Simulation summary

According to ωB97M-V/SMD//B3LYP-D4 with no outer waters and a literature proton hydration energy, the aqueous equilibrium [Pd(C5H7O2)(H2O)2]⁺ ⇌ [Pd(C5H7O2)(OH)(H2O)] + H⁺ (ligand, in any protonation state: acetylacetonate) (remark: this method missed its lab check; the method's mean absolute error on like measurements is 4.1 log units; a structure keeps a stray imaginary mode) has an acid ionization constant (pK_a) at 25 °C of 3.5 and a standard free energy of reaction (ΔG°_r, 25 °C) of 19.9 kJ mol⁻¹.
According to r²SCAN-D4/SMD//B3LYP-D4 with no outer waters and a literature proton hydration energy, the reaction [B(H2PO4)(OH)2](aq) ⇌ [B(HPO4)(OH)2]⁻(aq) + H⁺(aq) (ligand, in any protonation state: phosphate) (remark: the same calculation in ωB97M-V/SMD missed its lab check; the method's mean absolute error on like measurements is 4.0 log units) has an acid ionization constant (pK_a) at 25 °C of -0.8.
At the ωB97M-V/SMD//B3LYP-D4 with 12 explicit outer waters plus a DLPNO-CCSD(T) correction found without them level, the dissociation of [Te(HPO4)(OH)5]⁻ into [Te(PO4)(OH)5]²⁻ and H⁺ in water (ligand, in any protonation state: phosphate) (remark: the same calculation in ωB97M-V/SMD missed its lab check; the method's mean absolute error on like measurements is 1.9 log units) shows an acid ionization constant (pK_a) at 25 °C of 3.5.
At the ωB97M-V/C-PCM//B3LYP-D4 with no outer waters and a literature proton hydration energy level, the dissociation of [TeO(C6H4O2)(OH)3]⁻ into [TeO2(C6H4O2)(OH)2]²⁻ and H⁺ in water (ligand, in any protonation state: catecholate) (remark: the same calculation in ωB97M-V/SMD missed its lab check) shows an acid ionization constant (pK_a) at 25 °C of 15.9.
At the r²SCAN-D4/SMD//B3LYP-D4 with 12 explicit outer waters level, the dissociation of [Au(C2H7NO)(H2O)3]³⁺ in water into [Au(C2H6NO)(H2O)2]²⁺, H2O and H⁺ (ligand, in any protonation state: ethanolamine) (remark: the same calculation in ωB97M-V/SMD missed its lab check; the method's mean absolute error on like measurements is 2.6 log units) shows an acid ionization constant (pK_a) at 25 °C of -6.3.
At the ωB97M-V/C-PCM//B3LYP-D4 with no outer waters and a literature proton hydration energy level, the aqueous equilibrium [Zn(C3H4N2)2(H2O)4]²⁺ ⇌ [Zn(C3H4N2)2(OH)(H2O)2]⁺ + H2O + H⁺ (ligand, in any protonation state: pyrazole) (remark: the same calculation in ωB97M-V/SMD missed its lab check) shows an acid ionization constant (pK_a) at 25 °C of 6.8.
At the ωB97M-V/SMD//B3LYP-D4 with 12 explicit outer waters level, the aqueous equilibrium [Bi(C5H7O2)(H2O)6]²⁺ ⇌ [Bi(C5H7O2)(OH)(H2O)2]⁺ + 3 H2O + H⁺ (ligand, in any protonation state: acetylacetonate) (remark: this method missed its lab check; the method's mean absolute error on like measurements is 1.6 log units) shows an acid ionization constant (pK_a) at 25 °C of 3.7 and a standard free energy of reaction (ΔG°_r, 25 °C) of 21.3 kJ mol⁻¹.
According to r²SCAN-D4/SMD//B3LYP-D4 with 12 explicit outer waters, the equilibrium [Pb(H2PO4)(H2O)4]⁺ + H2O ⇌ [Pb(HPO4)(H2O)5] + H⁺ in aqueous solution (ligand, in any protonation state: phosphate) (remark: the same calculation in ωB97M-V/SMD missed its lab check; the method's mean absolute error on like measurements is 2.6 log units) has an acid ionization constant (pK_a) at 25 °C of -0.1.
At the r²SCAN-D4/SMD//B3LYP-D4 with no outer waters and a literature proton hydration energy level, the H⁺-releasing reaction of aqueous [Ca(C6H5O7)(H2O)5]⁻ to [Ca(C6H5O7)(OH)(H2O)3]²⁻ + H2O + H⁺ (ligand, in any protonation state: citrate) (remark: the same calculation in ωB97M-V/SMD missed its lab check; the method's mean absolute error on like measurements is 4.0 log units) shows an acid ionization constant (pK_a) at 25 °C of 16.5.
According to PBE0-D3(BJ)/SMD//B3LYP-D4 with 12 explicit outer waters, the dissociation of [As(C4H3O6)(OH)3]⁻ into [As(C4H2O6)(OH)3]²⁻ and H⁺ in water (ligand, in any protonation state: L-tartrate) (remark: the same calculation in ωB97M-V/SMD missed its lab check; the method's mean absolute error on like measurements is 2.2 log units) has an acid ionization constant (pK_a) at 25 °C of 1.7.
According to ωB97M-V/SMD//B3LYP-D4 with 12 explicit outer waters, the acid dissociation [Ru(C2H8N2)(H2O)4]²⁺ ⇌ [Ru(C2H8N2)(OH)(H2O)3]⁺ + H⁺ in water (ligand, in any protonation state: ethylenediamine) (remark: this method missed its lab check; the method's mean absolute error on like measurements is 1.6 log units) has an acid ionization constant (pK_a) at 25 °C of 9.2 and a standard free energy of reaction (ΔG°_r, 25 °C) of 52.5 kJ mol⁻¹.
At the ωB97M-V/C-PCM//B3LYP-D4 with no outer waters and a literature proton hydration energy level, the aqueous equilibrium [Sc(SO4)(H2O)5]⁺ + H2O ⇌ [Sc(SO4)(OH)(H2O)5] + H⁺ (ligand, in any protonation state: sulfate) (remark: the same calculation in ωB97M-V/SMD missed its lab check) shows an acid ionization constant (pK_a) at 25 °C of 1.6.